{"compound": "tetragonal GaSr4P4", "space_group": "P4_2/nmc, #137", "method": "r²SCAN+rVV10", "imaginary part of the interband dielectric function at 0.5 eV": 17, "imaginary part of the interband dielectric function at 0.75 eV": 6.5, "imaginary part of the interband dielectric function at 1 eV": 3.3, "imaginary part of the interband dielectric function at 1.25 eV": 1.5, "imaginary part of the interband dielectric function at 1.5 eV": 1.3, "imaginary part of the interband dielectric function at 2 eV": 2.4}
{"compound": "tetragonal Al2IrNiCo2Fe2", "space_group": "P-4m2, #115", "method": "DFT-r2SCAN", "imaginary part of the interband dielectric function at 3 eV": 14, "imaginary part of the interband dielectric function at 5 eV": 6.5}